[r2SCAN-D4/SMD//B3LYP-D4 with 12 explicit outer waters] aqueous-phase deprotonation [In(C3H4N2)2(H2O)4]³⁺ → [In(C3H4N2)2(OH)(H2O)3]²⁺ + H⁺, ligand, in any protonation state: pyrazole (remark: the same calculation in ωB97M-V/SMD missed its lab check; the method's mean absolute error on like measurements is 2.6 log units): acid dissociation exponent at 25 °C = -0.2
[r2SCAN-D4/SMD//B3LYP-D4 with no outer waters and a literature proton hydration energy] acid-base equilibrium BaF(H2O)7⁺ = BaF(OH)(H2O)4⁰ + 2 H2O + H⁺ in aqueous medium (remark: the same calculation in ωB97M-V/SMD missed its lab check; the method's mean absolute error on like measurements is 4.0 log units): acid dissociation exponent at 25 °C = 16.3
[ωB97M-V/C-PCM//B3LYP-D4 with no outer waters and a literature proton hydration energy] [Mg(C6H5O2)(H2O)4]⁺(aq) = [Mg(C6H4O2)(H2O)4](aq) + H⁺(aq), ligand, in any protonation state: catecholate (remark: the same calculation in ωB97M-V/SMD missed its lab check): acid dissociation exponent at 25 °C = 8.4
[r2SCAN-D4/SMD//B3LYP-D4 with 12 explicit outer waters] the aqueous equilibrium [Sr(C3H3O4)(H2O)6]⁺ + H2O ⇌ [Sr(C3H2O4)(H2O)7] + H⁺, ligand, in any protonation state: malonate (remark: the same calculation in ωB97M-V/SMD missed its lab check; the method's mean absolute error on like measurements is 2.6 log units): acid dissociation exponent at 25 °C = 1.4
[ωB97M-V/C-PCM//B3LYP-D4 with no outer waters and a literature proton hydration energy] the aqueous equilibrium [Fe(C6H5O2)(H2O)4]⁺ ⇌ [Fe(C6H4O2)(H2O)4] + H⁺, ligand, in any protonation state: catecholate (remark: the same calculation in ωB97M-V/SMD missed its lab check): acid dissociation exponent at 25 °C = 8.2
[PBE0-D3(BJ)/SMD//B3LYP-D4 with no outer waters and a literature proton hydration energy] [Au(C3H3O4)(H2O)3]²⁺(aq) ⇌ [Au(C3H3O4)(OH)(H2O)2]⁺(aq) + H⁺(aq), ligand, in any protonation state: malonate (remark: the same calculation in ωB97M-V/SMD missed its lab check; the method's mean absolute error on like measurements is 4.1 log units): acid dissociation exponent at 25 °C = -11.2
[ωB97M-V/SMD//B3LYP-D4 with 12 explicit outer waters] [Ce(C2HO4)(H2O)7]²⁺(aq) ⇌ [Ce(C2O4)(H2O)7]⁺(aq) + H⁺(aq), ligand, in any protonation state: oxalate (remark: this method missed its lab check; the method's mean absolute error on like measurements is 1.6 log units): acid dissociation exponent at 25 °C = 0.5, standard reaction Gibbs energy at 25 °C = 3.1 kJ mol⁻¹
[ωB97M-V/SMD//B3LYP-D4 with 12 explicit outer waters plus a DLPNO-CCSD(T) correction found without them] [Sc(H2PO4)(H2O)5]²⁺(aq) ⇌ [Sc(HPO4)(H2O)5]⁺(aq) + H⁺(aq), ligand, in any protonation state: phosphate (remark: the same calculation in ωB97M-V/SMD missed its lab check; the method's mean absolute error on like measurements is 1.9 log units): acid dissociation exponent at 25 °C = 1.2